First-principles data

We ran HSE06 on In substituting for Zn (In_Zn) in La2Rh3ZnP4 (P-4m2, no. 115) (on 1 of 4 sublattice sites) and found that its density of states within about 0.4 eV of the Fermi level is 0.256 states/eV per atom.
When Nb substituting for Sc (12-fold site) in Sc3Zn9Al2 (C2/m) (1 in 6) is calculated with r2SCAN+rVV10+SOC, the density of states within about 0.4 eV of the Fermi level is 0.422 states/eV per atom.
When Cu2Sn (P4/nmm, no. 129) is calculated with r2SCAN+SOC (remark: doubtful), the density of states within about 0.4 eV of the Fermi level is 0.306 states/eV per atom.
When Hf substituting for Ti (Hf_Ti) in ZrTi2N (Cmmm, no. 65) (on 1 of 18 sublattice sites) is calculated with r2SCAN+D3(BJ)-ATM+SOC, the density of states within about 0.4 eV of the Fermi level is 0.550 states/eV per atom.
When Fe substituting for Ru (Fe_Ru) in MnRuNiAl (F-43m, no. 216) (on 1 of 8 sublattice sites) is calculated with rMS-RPBEl, the density of states within about 0.4 eV of the Fermi level is 0.584 states/eV per atom, the spin polarisation near the Fermi level is 80.44 %, the net spin moment of the cell is 32.1 μB and the largest spin moment on one atom is 3.274 μB.
We ran MVS on Si substituting for Ge (Si_Ge) in Pd7InGe2 (Fmmm, no. 69) (on 1 of 6 sublattice sites) and found that its density of states within about 0.4 eV of the Fermi level is 0.295 states/eV per atom.
We ran r2SCAN+SOC on Cu substituting for Au (Cu_Au) (site 1 of 3) in Ca2MgAu4Ga3 (P-4m2, no. 115) (on 1 of 16 sublattice sites) and found that its density of states within about 0.4 eV of the Fermi level is 0.439 states/eV per atom.
When neutral interstitial Cu (Cu_i) in BaPtBiO6 (P312, no. 149) (27-atom simulation cell) is calculated with HSE06, the density of states within about 0.4 eV of the Fermi level is 0.007 states/eV per atom.
We ran vdW-DF on P substituting for Te in TaWS2Te2 (P-6m2) (1 in 8) and found that its density of states within about 0.4 eV of the Fermi level is 0.527 states/eV per atom.
We ran r2SCAN on Nb4Cr4CN3 (Amm2, no. 38) and found that its density of states within about 0.4 eV of the Fermi level is 0.382 states/eV per atom.
When the neutral N vacancy (V_N) (next to 1 Ga) in In2Ga2N3As (R3m, no. 160) (32-atom simulation cell) is calculated with r2SCAN+rVV10, the density of states within about 0.4 eV of the Fermi level is 0.119 states/eV per atom.
We ran r2SCAN on neutral antisite Pd on the Sb sublattice (Pd_Sb) (site 2 of 2) in Pd12InSb3 (P4/mmm, no. 123) (32-atom simulation cell) and found that its density of states within about 0.4 eV of the Fermi level is 0.472 states/eV per atom.